Task: estimate the r²SCAN+rVV10 result for the reaction Si-H* + SnCl4 → Si-SnCl3* + HCl on Si(110) slab with one H adsorbed on each Si atom of the top layer (in-plane cell area 1.25 nm²).
Answer: length of the new Sn-Si bond in the product 2.61 Å